- scandium and vanadium co-doped HfO₂, antipolar orthorhombic phase (Pbca), at 9.38% and 9.38% of cation sites, respectively, fully relaxed, single Hf₂₆Sc₃V₃O₆₄ SQS: r²SCAN+rVV10 average Bader charge of Sc 2.13 e, average Bader charge of Hf 2.73 e, average Bader charge of V 2.35 e, average Bader charge of O -1.32 e
- B-O bond-breaking reaction of water with the borosilicate glass model B(OH)₂-OSi(OH)₃ in aqueous solution (aided by H₃PO₄), 3 added explicit waters, c(etchant) = 1 mol/L, along the associative path: ωB97M-V/SMD//B3LYP-D4 (remark: this method missed its lab check) free energy of the product complex with respect to the isolated reactants at 25 °C 21.1 kJ/mol